First-principles data

Task: estimate the r2SCAN with HSE06 band edges result for Mg incorporated on the Hf sublattice (Mg_Hf) in HfO2 (No. 137) (remark: the host's gap may be too narrow; the carriers probably lie mostly on the host's atoms).
Answer: (0/+2) charge transition level above the VBM 0.87 eV, (0/+2) charge transition level below the CBM 5.50 eV, (-2/0) charge transition level above the VBM 1.45 eV and (-2/0) charge transition level below the CBM 4.92 eV

Q: What does r2SCAN+rVV10 give for O2 on S's site in free-standing monolayer 1T-ZrS2 (remark: the same atoms are lower as another defect; such values missed their lab check)?
A: The (-2/0) charge transition level above the VBM is 1.86 eV, the (-2/0) charge transition level below the CBM is -0.32 eV, the vacuum-referenced (0/-2) charge transition level is -4.94 eV, the (0/+2) charge transition level above the VBM is -0.28 eV, the (0/+2) charge transition level below the CBM is 1.81 eV and the vacuum-referenced (+2/0) charge transition level is -7.08 eV.

Task: estimate the HSE result for Zn on B's site in Al7BN8 (Cm) (an ordered alloy) (remark: the host's gap may be too narrow; not checked against measurements).
Answer: (-1/0) charge transition level above the VBM 0.56 eV and (-1/0) charge transition level below the CBM 4.50 eV

Q: What does HSE give for S-site P in free-standing GaS single layer (remark: such values missed their lab check)?
A: The (-1/0) charge transition level above the VBM is 1.37 eV, the (-1/0) charge transition level below the CBM is 1.87 eV and the vacuum-referenced (0/-1) charge transition level is -5.41 eV.

Q: What does r2SCAN+rVV10 with HSE06 band edges give for a P interstitial (P_i) in 3R-MoS2 (remark: a lower state may be missing)?
A: The (-1/0) charge transition level above the VBM is 0.23 eV and the (-1/0) charge transition level below the CBM is 1.20 eV.

Task: estimate the HSE result for vanadium incorporated on the Si sublattice in alpha-quartz SiO2 (spin-polarized, total moment 1 μB at charge state 0 and 2 μB at charge state -1).
Answer: (-1/0) charge transition level above the VBM 4.92 eV and (-1/0) charge transition level below the CBM 2.90 eV

Task: estimate the rev-vdW-DF2 result for hydrogen ad-atom on a free-standing SnO sheet one layer thick (remark: one charge is never the lowest in HSE06 (negative U); such values missed their lab check).
Answer: (0/+1) charge transition level above the VBM 1.81 eV, (0/+1) charge transition level below the CBM 1.23 eV, vacuum-referenced (+1/0) charge transition level -3.77 eV, (-1/0) charge transition level above the VBM 1.52 eV, (-1/0) charge transition level below the CBM 1.53 eV and vacuum-referenced (0/-1) charge transition level -4.07 eV

Q: What does HISS give for interstitial Mo in 4H-SiC (P63mc) (net spin 3 μB at charge +3 and 2 μB at charge +2) (remark: the spin is unsure; this method missed its lab check)?
A: The (+2/+3) charge transition level above the VBM is 0.61 eV and the (+2/+3) charge transition level below the CBM is 3.07 eV.